Simulation summary

According to DFT-r2SCAN, PtRhO₄ [Cmmm, #65] (remark: the magnetic order is undecided) has a largest local moment of 0.32 μB, a μ_0M of 0.16 T, a magnitude of the spin polarization at the Fermi level of 50 % and an energy of the lowest non-ferromagnetic order relative to the ferromagnetic state of 0.0 meV per magnetic atom.